Calculated properties

Q: What does r²SCAN+rVV10 give for GaSrH5 [P4/nmm]?
A: The volume is 12.4 Å³ per atom.